Simulation summary

- HfC (hafnium carbide) (Fm-3m, #225), Ga impurity, element-rich limits at μ_i = μ_i(pure element) or where a vacancy formation energy reaches zero, other compounds neglected: optB86b-vdW on r²SCAN geometries (remark: not checked against measurements) equilibrium activation energy for diffusion by the interstitial mechanism, relative to its most stable site (Hf-rich limit) 6.48 eV, equilibrium activation energy for diffusion by the interstitial mechanism, relative to its most stable site (C-rich limit) 5.08 eV
- polar orthorhombic (Pca21) Hf0.5Zr0.5O2 with Y on 6.25% of the cation sites and H on 3.12% of the anion sites, stress-free, one SQS (Hf15Zr15Y2O62H2), homogeneous switching, polar layers become spacers and spacers become polar: r2SCAN (remark: not checked against measurements) reaction energy of polarization switching, E_final − E_initial, without dopant rearrangement 24.2 meV per formula unit, switched charge density along c divided by two (P_s) 48.8 μC/cm²
- clean m-HfO2(-111), reaction H2O → OH* + H* (dissociative adsorption), calculated in a cell of 1.31 square nanometers: r²SCAN+rVV10 vibrational zero-point contribution to the energy barrier from the adsorbed state -0.07 eV, zero-point vibrational energy (ZPVE) correction to the transition state energy with respect to the isolated reactants -0.01 eV, zero-point vibrational energy (ZPVE) correction to the adsorption energy prior to reaction 0.07 eV, zero-point correction to the overall reaction energy from separated reactants to product 0.07 eV
- Hf substitutional at the Se site of freestanding single-layer 2H-MoSe2: HSE06 (remark: not checked against measurements) formation energy in charge state 0, referenced to the hcp Hf and solid Se elemental phases 2.52 eV
- the gas-phase reaction CH3CH2N(CH3)CH3 → CH3CH2NCH3 + CH3: a collision-limit estimate on ωB97M-V//PBE0-D3(BJ) with Lindemann falloff (remark: not checked against measurements) log10 of the upper limit to the rate constant in s⁻¹ at 300 °C in 100 Pa of N2 -10.2
- amorphous In-Zn-O with In:Zn = 1:5, O atom (bonded to 2 In and 2 Zn; 3.25 Å from the defect) at an O vacancy with one H 2.2 Å away (charge -1; as H on metal; the missing O was bonded to 4 Zn; the metals nearest to the vacant site are Zn at 1.6 Å, Zn at 1.6 Å, Zn at 1.9 Å, Zn at 2.3 Å and Zn at 3.4 Å): r2SCAN (remark: not checked against measurements; a learned potential made the glass; it may ionize in a larger cell; metals trap two of the electrons, and in HSE06 such forms are almost never as stable as charge +1; without the cell's charged background, about 0.2 eV higher per unit of positive charge; with the core hole its sign may differ) initial-state ΔBE(O 1s) vs. the O mean in the defect-free film 0.02 eV, O 1s binding energy shift without final-state effects, relative to the same atom in the absence of the defect -0.10 eV
- α-aluminum oxide, Hg atom occupying an Al lattice site, charge 0, spin 1/2, about C1 symmetry, nucleus: O with 4 Al at 1.84 to 2.00 Å, 6.01 Å from the atom with the most spin: r²SCAN on HSE06 geometries electric quadrupole interaction constant eQV_zz/h of O-17 2.04 MHz, net unpaired spin inside the atomic Voronoi polyhedron 0.025 electrons
- HfF4 (-111), reaction Hf* + 4 F* + 4 SiH4(g) → Hf vacancy + HfH4(g) + 4 SiH3F(g) at a top Hf atom (originally bonded to 6 F), simulation cell with a 1.78 nm² cross-section parallel to the surface: rev-vdW-DF2//r²SCAN+rVV10 (remark: r2SCAN+rVV10 missed its lab check on which materials etch) overall reaction energy per atom removed 7.36 eV
- reaction of In(CH3)3 with Si2Cl6 to form In(SiCl3)(CH3)2 and SiCl3CH3 in the gas phase: ωB97X-D3(BJ) distance between the newly bonded In and Si atoms in the first product 2.55 Å, MBO(In–Si) for the new bond in the first product 0.86, Hirshfeld charge q(In) in the first product 0.52 e, Si-C bond length in the second product (bond formed by the reaction) 1.84 Å, Si–C Mayer bond order in the second product (new bond) 1.18, Si Hirshfeld charge (product 2) 0.36 e
- reaction SiH3Cl* → SiH3* + Cl* on Si-terminated C54-TiSi2(111) precovered with 3.9 (Cp) per nm², 1.82 nm² of surface per periodic cell: harmonic transition-state theory on r²SCAN+rVV10//rev-vdW-DF2 (remark: the same calculation in rev-vdW-DF2 missed its lab check on clean surfaces' barriers; the layer has a lower arrangement that the search missed; the surface itself rearranges; DFT didn't follow the whole path) log10 k_f(200 °C) in s⁻¹ -1.2, log10 k_f(300 °C) in s⁻¹ 1.0, log10 k_f(400 °C) in s⁻¹ 2.5, decadic logarithm of the reactive sticking coefficient at 300 °C in the absence of blocking by the layer -11.1
- clean AlN(0001)-(2×2) with Al adatoms, neutral Sc atom on Al's site, cell cross-section 1.00 nm² parallel to the surface: HSE06-D3(BJ)//r²SCAN+rVV10 (remark: r2SCAN+rVV10 missed its lab check; includes a rearrangement of the surface) ΔE_seg from layer 5 to an adatom position (negative values favour segregation) 0.76 eV
- a Ga dangling bond (backed by three N) near the interface of SiO2 on the polar faces of GaN, 0.7 Å into the GaN from interface 1, the Ga face, (0001), of GaN against SiO2, total charge 0, reaction: among the atoms of Ga-F + H2O, a step that breaks Ga-F, Ga-O and Ga-O and forms Ga-O, Ga-O and Ga-F: r²SCAN+rVV10 (remark: one path at one site in one model; not checked against measurements) energy of the initial state with respect to a lone neutral passivated site and a free H2O molecule -0.40 eV, final-state energy relative to the isolated neutral passivated site and gas-phase H2O -1.86 eV